{"formula": "V_Si near the interface of SiO2 on strain-relaxed Si0.5Ge0.5(001)", "case": "0.8 Å into the Si0.5Ge0.5 from interface 2, at a site bonded to 1 Ge + 2 O + 1 Si", "xc": "HSE", "remark": "one site in one model; the defect moves or rebonds away from this site; this method missed its lab check; includes rebonding", "vertical charge transition level above the Si0.5Ge0.5 VBM (charge -1 → 0) [eV]": 0.09, "lattice relaxation energy following the vertical -1 → 0 transition [eV]": 0.19, "mass-weighted structural difference between the equilibrium geometries in charge states 0 and -1 [amu^½ Å]": 18.4}